Calculated properties

At the r²SCAN+rVV10 level, K3Pb2Cl8 (P-1) shows a separation of the two highest valence bands in the VBM spin channel of 0.11 eV.

At the r²SCAN shifted to the HSE06 gap+SOC level, Rb₃BiP₂O₈ (P3̄m1, No. 164) shows a long-wavelength index of refraction of 1.72, an optical permittivity ε_opt of 2.95, a real part of the complex refractive index at 589 nm of 1.75, a long-wavelength birefringence of 0.012, an optical birefringence at 589 nm of 0.014 and a constringence of 35.

According to r²SCAN, intermetallic WRuPt₄ (C2/m, No. 12) has an elastic tensor component C46 of -35.4 GPa.

At the r²SCAN level, the silver magnesium palladium fluoride Ag₂MgPdF₆ (C2/m, No. 12) (remark: elastically unstable) shows a calculated density of 5.80 g/cc.

According to r²SCAN, the strontium bismuth gallium oxide SrBiGaO₄ (Cmcm, No. 63) has a volume per atom of 15.9 Å³ per atom.

According to r²SCAN, Bi₃O₃S (R3̄, No. 148) has a real part of the dielectric function at 633 nm of 3.7 and an imaginary relative permittivity (2nk) at 633 nm of 3.2.

At the r²SCAN level, Mn3Ni2Si (Fd-3m) shows a volume per atom of 12.7 Å³ per atom.

According to r²SCAN, Pd9Pt2Zn (P4/mmm) has a mean Bader atomic volume of palladium of 14.8 Å3, a mean Bader atomic volume of platinum of 16.9 Å3 and a mean Bader atomic volume of zinc of 11.1 Å3.

At the r²SCAN level, the barium gallium oxide BaGa₄O₇ (P6₃/m, No. 176) shows an O 2p electron count per atom (filled states) of 5.0 and an O 2p-band center vs. VBM (occupied states) of -1.81 eV.

At the r²SCAN+rVV10 level, C₁₈H₁₆BrN (P1̄, No. 2) shows an electron effective mass of 2.60 m₀.

According to r²SCAN, intermetallic LaPd₄Ga₂Al (R3̄m, No. 166) has a lanthanum electric field gradient (Vzz) of -7.61 ×10²¹ V/m², a lanthanum electric field gradient (EFG) asymmetry parameter of 0.00, an absolute value of eQV_zz/h at the lanthanum nucleus of 37.9 MHz, a highest nuclear quadrupole resonance frequency of lanthanum of 8.13 MHz, a gallium electric field gradient (Vzz) of 4.89 ×10²¹ V/m² and a gallium electric field gradient (EFG) asymmetry parameter of 0.00.

At the r²SCAN level, intermetallic Mg₂Pd₄Au₃ (C2/m, No. 12) shows a mean Bader atomic volume of magnesium of 5.5 Å3, a mean Bader atomic volume of palladium of 18.2 Å3 and a mean Bader atomic volume of gold of 20.3 Å3.